{"compound": "Si(001)-(2×1):H surface, apart from the reacting sites", "system": "reaction Si3H8(g) → SiH(SiH3)2* + H* (dissociative adsorption) at the two atoms of one dimer (bare Si and bare Si), in-plane supercell area 2.36 nm²", "method": "r2SCAN+rVV10", "d(Si–Si) at the TS (bond formed) [Å]": 2.89, "d(H–Si) at the TS (bond formed) [Å]": 1.61, "transition-state interatomic distance of the Si–H bond broken in the reaction [Å]": 1.72, "minimum possible magnitude of the imaginary frequency at the saddle point [cm⁻¹]": 107}